Calculated properties

beta-Si3N4 (P63/m), Pd on Si's site, in its lowest form at each charge
functional: r²SCAN
remark: the supercell may bias an open shell's anisotropy; not checked against measurements
slope of the formation energy with tensile biaxial strain in the (001) plane (charge -2, Fermi level at the valence band top): -250 meV/%
slope of the formation energy with tensile strain under uniaxial stress along [100] (charge -2, Fermi level at the valence band top, minimum over orientations): -116 meV/%
slope of the formation energy with tensile strain under uniaxial stress along [100] (charge -2, Fermi level at the valence band top, maximum over orientations): -10 meV/%

cubic Sc2O3 (Ia-3), N on O's site, in its lowest form at each charge
functional: DD-r2SCAN
remark: the supercell may bias an open shell's anisotropy; not checked against measurements
slope of the formation energy with tensile biaxial strain in the (001) plane (charge 0, minimum over orientations): -47 meV/%
slope of the formation energy with tensile biaxial strain in the (001) plane (charge 0, maximum over orientations): -7 meV/%
slope of the formation energy with tensile strain under uniaxial stress along [110] (charge 0, minimum over orientations): -30 meV/%
slope of the formation energy with tensile strain under uniaxial stress along [110] (charge 0, maximum over orientations): 0 meV/%

bixbyite indium sesquioxide, fluorine-magnesium pair (F_O–Mg_In), most stable geometry for each charge state
functional: DD-r2SCAN
remark: the supercell may bias an open shell's anisotropy; not checked against measurements
slope of the formation energy with tensile biaxial strain in the (001) plane (charge +1, Fermi level at the valence band top, minimum over orientations): 3 meV/%
slope of the formation energy with tensile biaxial strain in the (001) plane (charge +1, Fermi level at the valence band top, maximum over orientations): 39 meV/%
slope of the formation energy with tensile strain under uniaxial stress along [110] (charge +1, Fermi level at the valence band top, minimum over orientations): -2 meV/%
slope of the formation energy with tensile strain under uniaxial stress along [110] (charge +1, Fermi level at the valence band top, maximum over orientations): 16 meV/%

InGaZnO4 (P2/m), N on O's site next to N on O's site, with its cations ordered, in its lowest form at each charge
functional: HSE
remark: the supercell may bias an open shell's anisotropy; not checked against measurements
slope of the formation energy with tensile biaxial strain in the (001) plane (charge +1, Fermi level at the valence band top): 106 meV/%
slope of the formation energy with tensile strain under uniaxial stress along [100] (charge +1, Fermi level at the valence band top): -29 meV/%

HfZrO₄ (HZO) (Pc, no. 7), hafnium-site tantalum, chemically ordered alloy, most stable configuration at every charge state
functional: HSE
remark: the supercell may bias an open shell's anisotropy; not checked against measurements
slope of the formation energy with tensile biaxial strain in the (001) plane (charge 0): 42 meV/%
slope of the formation energy with tensile strain under uniaxial stress along [100] (charge 0): 18 meV/%

MgO (magnesia), oxygen-site phosphorus, most stable geometry for each charge state
functional: r²SCAN
remark: the supercell may bias an open shell's anisotropy; not checked against measurements
slope of the formation energy with tensile biaxial strain in the (001) plane (charge +1, Fermi level at the valence band top): -278 meV/%
slope of the formation energy with tensile strain under uniaxial stress along [110] (charge +1, Fermi level at the valence band top, minimum over orientations): -166 meV/%
slope of the formation energy with tensile strain under uniaxial stress along [110] (charge +1, Fermi level at the valence band top, maximum over orientations): -98 meV/%

monoclinic hafnium dioxide, hafnium-site gold, most stable geometry for each charge state
functional: DD-r2SCAN
remark: the supercell may bias an open shell's anisotropy; not checked against measurements
slope of the formation energy with tensile biaxial strain in the (001) plane (charge +2, Fermi level at the valence band top): 80 meV/%
slope of the formation energy with tensile strain under uniaxial stress along [100] (charge +2, Fermi level at the valence band top): 74 meV/%

corundum (aluminium oxide), aluminum-site iron, most stable geometry for each charge state
functional: HSE
remark: the supercell may bias an open shell's anisotropy; not checked against measurements
slope of the formation energy with tensile biaxial strain in the (001) plane (charge 0): -116 meV/%
slope of the formation energy with tensile strain under uniaxial stress along [100] (charge 0): -41 meV/%

monoclinic zirconium oxide (P2₁/c, no. 14), zirconium-site rhenium, most stable geometry for each charge state
functional: HSE
remark: the supercell may bias an open shell's anisotropy; not checked against measurements
slope of the formation energy with tensile biaxial strain in the (001) plane (charge 0): 78 meV/%
slope of the formation energy with tensile strain under uniaxial stress along [100] (charge 0): -1 meV/%

monoclinic gallia, nitrogen-vacancy pair (N_O–Vac_Ga), most stable geometry for each charge state
functional: HSE
remark: not checked against measurements
slope of the formation energy with tensile biaxial strain in the (001) plane (charge +4, Fermi level at the valence band top): -39 meV/%
slope of the formation energy with tensile strain under uniaxial stress along [100] (charge +4, Fermi level at the valence band top): -36 meV/%

anatase titania, titanium-site copper, most stable geometry for each charge state
functional: r²SCAN
remark: the supercell may bias an open shell's anisotropy; not checked against measurements
slope of the formation energy with tensile biaxial strain in the (001) plane (charge -1, Fermi level at the valence band top): -60 meV/%
slope of the formation energy with tensile strain under uniaxial stress along [100] (charge -1, Fermi level at the valence band top): -24 meV/%

rhombohedral perovskite lanthanum aluminum oxide, aluminum-site magnesium, most stable geometry for each charge state
functional: HSE
remark: rough, as the host's stress is far from linear; the supercell may bias an open shell's anisotropy; not checked against measurements
slope of the formation energy with tensile biaxial strain in the (001) plane (charge 0): -203 meV/%
slope of the formation energy with tensile strain under uniaxial stress along [100] (charge 0, minimum over orientations): -55 meV/%
slope of the formation energy with tensile strain under uniaxial stress along [100] (charge 0, maximum over orientations): -39 meV/%